| Compound | Symmetry | System | Method | Result |
|---|---|---|---|---|
| orthorhombic CsTlHg$_{2}$S$_{4}$ | I222 | - | DFT-HSE06 | computed band gap 2.6 eV |
| hübnerite (manganese tungsten oxide) | - | temperature: 1600 | PET-OMat, by classical dynamics | mean linear thermal expansion from 300 K to 1600 K in dynamics under a universal potential 12.5 10⁻⁶/K |
| tetragonal Zr$_{2}$PdSb$_{3}$ | P$\bar{4}$m2 | - | DFT-r2SCAN | shear modulus 39 GPa; Young's modulus 104 GPa |
| orthorhombic Ba$_{5}$Al$_{6}$O$_{14}$ | Cmc2$_{1}$ | - | DFT-HSE06 | formation energy -3.0 eV per atom |